Task: estimate the SevenNet-0 (machine-learned potential) result for tetragonal MgSc2Fe in P4/mmm, tetragonal ((001) biaxial strain, ε = -2%) (remark: without LO-TO splitting).
Answer: highest-frequency Γ mode without LO–TO splitting 187 cm^-1